First-principles data

r²SCAN shifted to the HSE06 gap gives TlPm(SeO4)2 (C2/m, no. 12) (remark: 4f levels left out) a direct optical absorption onset E_onset at 1 μm⁻¹ of 5.69 eV, a computed E_onset − Eg of 0.26 eV, a direct optical absorption onset E_onset at 10 μm⁻¹ of 5.99 eV, a direct absorption coefficient at 589 nm of 0.00 per μm and an ideal solar conversion efficiency of a 0.5 micron thick PV cell without phonon-assisted absorption of 0.0 %.
r²SCAN+U+rVV10 shifted to the HSE06 gap gives KYCrCl6 (C2/c, no. 15) a direct optical absorption onset E_onset at 1 μm⁻¹ of 3.36 eV, a computed E_onset − Eg of 0.06 eV, a direct optical absorption onset E_onset at 10 μm⁻¹ of 6.31 eV, a direct absorption coefficient at 589 nm of 0.00 per μm and an ideal solar conversion efficiency of a 0.5 micron thick PV cell without phonon-assisted absorption of 0.3 %.
r²SCAN shifted to the HSE06 gap predicts that CmB3O6 (C2/c, no. 15) has a direct optical absorption onset E_onset at 1 μm⁻¹ of 7.07 eV, a computed E_onset − Eg of 0.19 eV, a direct optical absorption onset E_onset at 10 μm⁻¹ of 8.42 eV, a direct absorption coefficient at 589 nm of 0.00 per μm and an ideal solar conversion efficiency of a 0.5 micron thick PV cell without phonon-assisted absorption of 0.0 %.
r²SCAN+U+rVV10 shifted to the HSE06 gap gives NiO2 (P63/mmc) a direct optical absorption onset E_onset at 1 μm⁻¹ of 2.87 eV, a computed E_onset − Eg of 0.16 eV, a direct optical absorption onset E_onset at 10 μm⁻¹ of 3.14 eV, a direct absorption coefficient at 589 nm of 0.00 per μm and an ideal solar conversion efficiency of a 0.5 micron thick PV cell without phonon-assisted absorption of 5.6 %.
r²SCAN+rVV10 shifted to the HSE06 gap predicts that CuAlP2S6 (R3) has a direct optical absorption onset E_onset at 1 μm⁻¹ of 3.39 eV, a computed E_onset − Eg of 0.15 eV, a direct optical absorption onset E_onset at 10 μm⁻¹ of 3.87 eV, a direct absorption coefficient at 589 nm of 0.00 per μm and an ideal solar conversion efficiency of a 0.5 micron thick PV cell without phonon-assisted absorption of 1.6 %.
r²SCAN+U shifted to the HSE06 gap gives V2O3 (P1, no. 1) a direct optical absorption onset E_onset at 1 μm⁻¹ of 3.00 eV, a computed E_onset − Eg of 0.08 eV, a direct optical absorption onset E_onset at 10 μm⁻¹ of 3.63 eV, a direct absorption coefficient at 589 nm of 0.00 per μm and an ideal solar conversion efficiency of a 0.5 micron thick PV cell without phonon-assisted absorption of 4.6 %.
r²SCAN+U shifted to the HSE06 gap predicts that CrCmO3 (Pnma, no. 62) has a direct optical absorption onset E_onset at 1 μm⁻¹ of 4.54 eV, a computed E_onset − Eg of 0.22 eV, a direct optical absorption onset E_onset at 10 μm⁻¹ of 5.05 eV, a direct absorption coefficient at 589 nm of 0.00 per μm and an ideal solar conversion efficiency of a 0.5 micron thick PV cell without phonon-assisted absorption of 0.0 %.
r²SCAN shifted to the HSE06 gap predicts that BaTa2F12 (P1, no. 1) has a direct optical absorption onset E_onset at 1 μm⁻¹ of 8.04 eV, a computed E_onset − Eg of 0.08 eV, a direct optical absorption onset E_onset at 10 μm⁻¹ of 8.49 eV, a direct absorption coefficient at 589 nm of 0.00 per μm and an ideal solar conversion efficiency of a 0.5 micron thick PV cell without phonon-assisted absorption of 0.0 %.